Computed values

crystal, case, method, remark, interaction energy (1.2 Å apart) [eV], interaction energy (1.3 Å apart) [eV], interaction energy (1.4 Å apart) [eV], interaction energy (1.5 Å apart) [eV], interaction energy (1.6 Å apart) [eV], interaction energy (1.8 Å apart) [eV]
pair of neutral He and S atoms in vacuum, "lowest electronic state found, relative to the separate atoms", scalar-relativistic PBE0, not checked against measurements, 3.048, 2.324, 1.951, 1.768, 1.689, 1.039